Calculated properties

AgAu5Al (No. 123) by r²SCAN → mean Bader charge (Ag) 0.29 e, mean Bader charge (Au) -0.48 e, mean Bader charge (Al) 2.11 e
Ni2MnSe4 (No. 12) by r²SCAN → log moment slope with log volume 0.81, hydrostatic bulk modulus 64.0 GPa
Na3Tm2ScS6 (No. 12) by r²SCAN → mean Bader charge (Na) 0.86 e, mean Bader charge (Tm) 1.98 e, mean Bader charge (Sc) 1.90 e, mean Bader charge (S) -1.41 e
La2TiPd9 (No. 123) by r²SCAN → interband ε2 (3 eV) 22, interband ε2 (5 eV) 11